DFT results

Crystal; Case; Theory; Remark; net Nb GPC at 300 °C [atoms/nm²]; net Si GPC at 300 °C [atoms/nm²]
thermal ALD of NbSi2 on Si-terminated NbSi2(10-12) from NbCp(CO)4, then SiH3CH3; doses: 10 Pa for 2 s then 100 Pa for 10 s, with 5 s purges; a mean-field microkinetic model on RPBE//rev-vdW-DF2 (worse than guessing on published processes); "this model missed its lab check; the model has no sink for the precursor's carbon, so any that stays limits growth; saturation is unsure, as dense layers rebuild the surface; no growth of NbSi2, with solid SiC favoured; that may be false, as this functional puts deposition too far uphill; not yet steady"; 0.00; 0.00